Calculated properties

1. AuAgSb (F-43m), neutral Sb(Au), relative to the pure elements, supercell of 24 atoms: DFT (PBEsol) defect formation energy 1.17 eV